Simulation summary

Q: What does r2SCAN give for a (001) slab of CaLaAgSeS2 [Pnma]?
A: The E_surf is 0.50 J/m^2.